Computed values

* SrSnO3 (001)/LaTaO4 (100) heterojunction: r2SCAN+rVV10 with HSE06 band edges VBO (SrSnO3 − LaTaO4) -0.618 eV, CBO (SrSnO3 − LaTaO4) -2.04 eV